HSE gives orthorhombic KCuPdO2 (potassium copper palladium oxide) [Imma] a calculated bandgap of 2.70 eV. HSE gives monoclinic C14H14N8S4 [P21/c] a calculated bandgap of 2.95 eV.